When carbon substituting for silicon with added hydrogen close to the interface of SiO₂ with the (0001) and (000-1) faces of 4H-SiC (0.8 Å into the 4H-SiC from its (0001) silicon-face interface with SiO₂ (interface 1)) is calculated with r²SCAN (remark: one site in one model; includes a wider rearrangement of the stack; the passivant doesn't stay bonded at the defect; not checked against measurements), the binding energy (positive if bound) relative to interstitial H 7.0 Å into the 4H-SiC (Fermi level at the VBM of 4H-SiC) is 1.98 eV.